Simulation summary

Formula & System & Theory & Remark & Result \\
\hline
clean (10-10)-oriented InN surface & reaction PH3(g) → PH2* + H* (dissociative adsorption; PH2 goes to the N atom and H to the In atom) at two bonded surface atoms (bare In and bare N), 1.61 nm² cell & rev-vdW-DF2//r2SCAN+rVV10 & not checked against measurements & adsorption energy of the reactant before it reacts (negative values mean binding) -1.17 eV; reaction energy relative to the separated reactants -1.96 eV \\
(11-20) surface of GaN, otherwise clean & reaction N2H4(g) + Cl* → N2H3* + HCl(g) (exchange with a surface group; the molecule's H atom bonds to the surface group's Cl atom, and the rest of the molecule stays on the surface) at a surface Ga atom, a neighbouring N bears H, 1.14 nm² cell & HSE06-D3(BJ)//r2SCAN+rVV10 & not checked against measurements & ΔE_ads of the pre-reaction complex (negative when bound) -2.10 eV; overall reaction energy ΔE (isolated reactants → isolated products) 0.49 eV \\